Computed values

- interstitial O at the Σ5 (310)[001] symmetric tilt grain boundary in bcc Mo, boundary decorated with one O atom per 0.31 nm², elongated along its normal at 0 K with the cross-section held fixed, bicrystal cell of 52 sites, smallest width 5.2 Å, interboundary distance 13 Å: r2SCAN (remark: a rearranged structure's, as it gave way in part first, so it may depend much on the loading steps) mean lateral stress (at the highest normal stress, tension positive) 14.8 GPa, shear stress on the boundary plane (at the highest normal stress) 0.0 GPa
- Al replacing Cu at the Σ5 [001](310) symmetrical tilt boundary of fcc Cu, boundary decorated with one Al atom per 0.20 nm², elongated along its normal at 0 K with the cross-section held fixed, bicrystal cell of 40 sites, smallest width 3.6 Å, interboundary distance 12 Å: r2SCAN mean lateral stress (at the highest normal stress, tension positive) 13.0 GPa, shear stress on the boundary plane (at the highest normal stress) 0.0 GPa